First-principles data

r2SCAN meta-GGA gives CaZnSi [P6$_3$/mmc] (remark: doubtful: the average over energy may be far from the value at the Fermi level itself, and can even change the other way) a density of states N(E) averaged over approximately E$_F$ ± 0.4 eV of 0.246 states/eV per atom.

TASK predicts that a neutral vacancy on the Mg sublattice in MgFeAlO$_4$ [Imma] (supercell of 28 atoms) has a total spin magnetic moment of the cell of 0.000 μ_B and a largest single-site spin moment (m$_{max}$) of 4.144 μ_B.

PBEsol+DMFT predicts that a (10-10) slab of ScCoGe (thickness t ≈ 11 Å (ordered-cell indices)) has a largest persistent d-electron local moment in the paramagnet of 0.378 μ_B, a largest instantaneous d-shell magnetic moment of 1.479 μ_B and a mass enhancement m*/m of 1.374.

HISS gives Ca$_3$Y$_3$As$_2$PS$_3$ [Cm] a v$_L$ (polycrystal) of 5.894 km/s, a transverse elastic wave velocity in the polycrystal of 3.560 km/s and a Debye temperature (elastic) of 406.8 K.

HSE06 hybrid DFT predicts that the (010) surface plane of Ba$_3$SiI$_2$ [Fddd] (10.4 Å slab) has an ionisation energy of 2.79 eV.

MACE-MPA-0+D3(BJ) (machine-learned potential) predicts that a neutral vacancy on the Ca sublattice in Sr$_2$CaP$_4$ [Cc] (28-atom supercell, elemental reference states) has an E$_{form}$ of 3.40 eV.

PET-OMat-S (machine-learned potential) gives Rh$_2$Pd$_3$ [R-3m] a lowest zone-centre optic mode frequency (negative when imaginary) of 53.46 cm⁻¹.

r2SCAN meta-GGA gives Ge at the Si position in Mn$_3$Co$_4$Si [I4/mmm] (1 out of 4) a unit cell dimension a of 3.989 Å, a cell length c of 11.32 Å, an average of the 8 shortest interatomic distances from the doping site of 2.461 Å and a volume change per atom of 0.693 %.

SevenNet-0 (machine-learned potential) predicts that Mg$_3$PdAu$_5$Zn$_3$ [Imm2] (remark: doubtful: it relaxed to a cell whose proportions differ from the given one's by over 8%) has a G$_{VRH}$ of 6.71 GPa, a Young's modulus (Voigt–Reuss–Hill average) of 19.68 GPa, a highest Gamma-point phonon wavenumber of the calculated cell of 227.8 cm⁻¹, a Poisson's ratio ν$_H$ in the Hill approximation of 0.466, a v$_L$ (polycrystal) of 3.057 km/s and a transverse elastic wave velocity in the polycrystal of 0.773 km/s.

r2SCAN meta-GGA predicts that the (10-10) surface plane of La$_3$AuGa$_3$Ge$_2$ [P-62m] (6.3 Å slab) has a vacuum work function of 2.55 eV.

r²SCAN+D3(BJ) gives a sheet of TaSSe [R3m] (1 layer) a cleavage energy E$_{cl}$ of 0.44 J m⁻².

HSE06 hybrid DFT predicts that a neutral vacancy on the Rh sublattice in LiZrRhSn [F-43m] (32-atom supercell, elemental reference states) (remark: doubtful: it includes the strain energy of another functional's geometry) has an E$_{form}$ of 4.51 eV.

PBEsol+U gives Al at the vanadium position in wolframite-type InVO$_4$ [P2/c] (1 out of 4) a total spin magnetic moment of the cell of 2 μ_B and a largest single-site spin moment (m$_{max}$) of 0.561 μ_B.

HSE06 hybrid DFT gives Zn substituting for Co (site 1 of 6) in CoPd [P3m1] (5.56% Zn) (remark: doubtful: the cells may be in different spin or electronic states, so their differences needn't come from the stated change) a density of states N(E) averaged over approximately E$_F$ ± 0.4 eV of 0.365 states/eV per atom, a spin polarization near the Fermi level of -22.16 %, a total spin magnetic moment of the cell of 39.52 μ_B and a largest single-site spin moment (m$_{max}$) of 2.340 μ_B.

r2SCAN meta-GGA predicts that the (10-10) surface plane of Zr$_3$Ir$_2$RhGa$_3$ [P-62m] (18.6 Å slab) has a vacuum work function of 4.12 eV.

r2SCAN meta-GGA gives the (11-20) surface plane of SnGe$_3$S$_2$Se$_2$ [R3m] (5.9 Å slab) an ionisation energy of 4.70 eV.

HSE06 hybrid DFT predicts that Cu$_2$CoIrS$_4$ [Pm] (remark: doubtful: it includes the strain energy of another functional's geometry) has a mixing energy relative to CuIrS$_2$ and CuCoS$_2$ in the P21/m structure of 12.97 meV/atom.

PET-OMat-S (machine-learned potential) predicts that PdAuNiSn2 [P3m1] has a lowest zone-centre optic mode frequency (negative when imaginary) of 55.46 cm⁻¹.

r2SCAN meta-GGA predicts that BaSrGa$_2$F$_{10}$ [C2] has an electron effective mass m* of 0.58 m₀.

r²SCAN+SOC predicts that a neutral vacancy on the Ir sublattice in IrAlO$_4$ [I4$_1$md] (supercell of 48 atoms) has a density of states N(E) averaged over approximately E$_F$ ± 0.4 eV of 0.445 states/eV per atom.

DFT (PBEsol) predicts that HfTiBi [Pnma] has a lowest zone-centre optic mode frequency (negative when imaginary) of 39.32 cm⁻¹.

r²SCAN+rVV10 gives Ru$_6$Ta$_5$MoNi$_4$ [Fmm2] a density of states N(E) averaged over approximately E$_F$ ± 0.4 eV of 0.969 states/eV per atom.

MS-PBEl predicts that the (100) surface plane of Ba$_2$O [P4/nmm] (12.6 Å slab) has a density of states N(E) averaged over approximately E$_F$ ± 0.2 eV of 0.853 states/eV per atom.

optPBE-vdW predicts that Pt2Cu3 [P42/m] (remark: doubtful: it includes the strain energy of another functional's geometry) has a formation enthalpy of -0.09 eV per atom.

r2SCAN meta-GGA gives a neutral Fe vacancy (site 1 of 4) in Fe7Ni [R-3m] (32-atom cell, Fe-rich) (remark: doubtful: it includes the strain energy of another functional's geometry) an E$_{form}$ of 2.09 eV.

DFT (PBEsol) predicts that the (010) surface of Pt3SSe3Te2 [Cm] (5.8 Å film) has a mean nearest-neighbour distance of 2.429 Å and a minimum atomic pair distance r$_{min}$ of 2.250 Å.

optPBE-vdW gives the (10-10) surface plane of Ti$_2$NbRu$_6$Al$_3$ [P-3m1] (11.1 Å slab) a vacuum work function of 4.38 eV.

SevenNet-0 (machine-learned potential) gives a neutral vacancy on the Se sublattice (site 1 of 2) in Cd$_3$ZnSe$_2$Te$_2$ [R3m] (32-atom supercell, elemental reference states) an E$_{form}$ of 2.65 eV.

MACE-MPA-0 (machine-learned potential) gives the (110) surface plane of Hf$_3$Au$_5$ [P4/mmm] (12.4 Å slab) a surface energy of 1.10 J m⁻².

PET-OMat-S (machine-learned potential) gives Nb substituting for Fe in FeSn2 [I4/mcm] (1 in 8) (remark: not the ground state) a substitution energy of -0.07 eV.

WC gives the (100) surface plane of LuAgTe$_2$ [P-42$_1$m] (6.9 Å slab) an ionisation energy of 5.45 eV.

r²SCAN+rVV10 predicts that the (100) surface plane of ZrCoSi [P4/nmm] (5.6 Å slab) has a surface energy of 2.73 J m⁻².